DFT results

Formula & Space group & Case & Functional & Remark & Work function [eV] \\
\hline
orthorhombic UReB4 (uranium rhenium boride) & Cmmm & (010)-oriented surface, 13.9 Å film & r²SCAN+SOC & - & 3.16 \\
ScAgAs2 & P4/nmm & (101) surface, 10.7 Å film & HSE06 hybrid DFT & - & 3.29 \\
orthorhombic CrPdAs (chromium palladium arsenide) & Pnma & (010)-oriented surface, 3.8 Å film & r²SCAN+rVV10 & - & 4.69 \\
V-Co compound VCo3 & - & thin (0001)-oriented layer, about 14 Å thick, with Fe for the outermost Co & r2SCAN meta-GGA & doubtful & 5.15 \\
La3IrSn3Ge2 & P-62m & (10-10) surface, 13.2 Å film & mBEEF & doubtful: the cells may differ in a second way, such as a distortion that only some of them made, so their differences needn't come from the stated change & 2.76 \\
cubic Li-Nb-Ir-Al compound LiNbIrAl (110) & F-43m & 4.3 Å film & r²SCAN+SOC & - & 3.85 \\
rhombohedral Ir-Ni compound Ir4Ni (10-11) & R-3m & 9.3 Å film & vdW-DF & - & 5.02 \\
orthorhombic copper germanium telluride (Cu2GeTe3) & Imm2 & (010)-oriented surface, 18.8 Å film & DFT (PBEsol) & - & 4.61 \\
MnAsSe4 & C2/m & sheet, 1 layer & rVV10 & - & 5.57 \\
monoclinic Mn-Pd-Ag compound Mn2Pd6Ag (100) & C2/m & 12.3 Å film & DFT (PBEsol) & not the ground state & 4.51 \\
trigonal CrV2MoN4 (chromium vanadium molybdenum nitride) & P3m1 & (11-20)-oriented surface, 4.1 Å film & r2SCAN meta-GGA & - & 4.07 \\
TiGeTe4 & - & neutral Ti vacancy defect in a sheet, 36-atom cell & HSE06 hybrid DFT & doubtful: the run may have ended in a false, metastable or unconverged electronic or spin state & 4.88 \\
monoclinic Y2Cr2CSi2 (100) & C2/m & 12.8 Å film & optPBE-vdW & - & 3.79 \\
tetragonal VMo4Si3 (vanadium molybdenum silicide) & I4/mcm & (101)-oriented surface, 6.4 Å film & DFT (PBEsol) & - & 4.40 \\
orthorhombic Ag-Sn-Bi compound AgSn2Bi (001) & Cmcm & 12.8 Å film & GAM & - & 3.96 \\
monoclinic Pt2GaSi (platinum gallium silicide) & P21/m & (001)-oriented surface, 18.7 Å film & WC & - & 4.02 \\